DFT results

SiHCl adsorbed on the Si-terminated C54 TiSi₂(111) surface by rev-vdW-DF2 (remark: this method missed its lab check; some starts fell apart, so it may be short-lived) → formation energy relative to SiH₄(g), HCl(g) and H₂(g) -1.33 eV
fluorine-passivated α-Al₂O₃(0001) with 15.3 fluorine atoms per nm², ligand transfer F* + Si(CH3)3(NMe2) → NMe2* + SiF(CH3)3, which hands NMe2 to a top Al atom (originally bonded to 3 O and 3 F), 1.37 nm^2 surface supercell by HSE06-D3(BJ)//r2SCAN+rVV10 (remark: not checked against measurements; a surface atom is also pulled from its site) → ΔE from separated reactants to adsorbed products, prior to desorption 1.46 eV